Calculated properties

compound; case; method; remark; result
bare NiAl(110); ordered monolayer of the phosphonic acid C6H2F5O3P (R-PO(OH)2 → RPO3H* + ½ H2, R = pentafluorophenyl); optB88-vdW on rev-vdW-DF2 geometries; this kind of calculation missed its lab check; surface coverage that minimizes the energy per molecule (out of 2.89, 3.46 and 4.33) 2.89 molecules/nm²
adsorbate-free α-Al2O3(1-102); ordered monolayer of the thiol C12H26S (R-SH → RS* + H*, R = dodecyl, H* on a surface anion); BEEF-vdW on rev-vdW-DF2 geometries; this kind of calculation missed its lab check; preferred areal density based on per-molecule energy (2.74 versus 4.11) 2.74 molecules/nm²
bare GaN(10-10) surface; ordered monolayer of the phosphonic acid C6H7O3P (R-PO(OH)2 → RPO3H* + H*, R = phenyl, H* on a surface anion); rev-vdW-DF2; "this kind of calculation missed its lab check; at one density or more, protons moved, so the layer isn't quite the equation's product"; surface coverage that minimizes the energy per molecule (out of 2.43, 3.04 and 4.06) 3.04 molecules/nm²
bare Co(0001); ordered monolayer of the phosphonic acid C18H39O3P (R-PO(OH)2 → RPO3H* + ½ H2, R = octadecyl); rev-vdW-DF2; this kind of calculation missed its lab check; surface coverage that minimizes the energy per molecule (out of 3.17, 3.81 and 4.76) 4.76 molecules/nm²
bare β-Ga2O3(010); ordered monolayer of the carboxylic acid C5H10O2 (R-COOH → RCOO* + H*, R = butyl, H* on a surface anion); BEEF-vdW on rev-vdW-DF2 geometries; this kind of calculation missed its lab check; surface coverage that minimizes the energy per molecule (out of 1.46, 2.91 and 4.37) 1.46 molecules/nm²
β-Si3N4(0001) substrate with 6.0 OH sites/nm² and 6.0 NH sites/nm²; ordered monolayer of the silanetriol C11H24O3Si (O-H* + R-Si(OH)3 → O-Si(OH)2R* + H2O, R = undec-10-enyl); BEEF-vdW on rev-vdW-DF2 geometries; "this kind of calculation missed its lab check; the silanes aren't cross-linked"; preferred areal density based on per-molecule energy (2 versus 4) 2.00 molecules/nm²
bare Al(111); ordered monolayer of the carboxylic acid C13H26O2 (R-COOH → RCOO* + ½ H2, R = dodecyl); optB88-vdW on rev-vdW-DF2 geometries; this kind of calculation missed its lab check; surface coverage that minimizes the energy per molecule (out of 3.63, 4.15 and 4.84) 4.15 molecules/nm²
bare TiN(100) surface; ordered monolayer of the phosphonic acid C7H9O3P (R-PO(OH)2 → RPO3H* + ½ H2, R = benzyl); optB88-vdW on rev-vdW-DF2 geometries; this kind of calculation missed its lab check; surface coverage that minimizes the energy per molecule (out of 3.2, 3.74 and 4.48) 3.74 molecules/nm²